Mg4ZnCdO6 (C2/m) | RPA@r²SCAN | excess enthalpy over a mechanical mixture of P-3m1 Mg2CdO3 and P-3m1 Mg2ZnO3: 20.07 meV/atom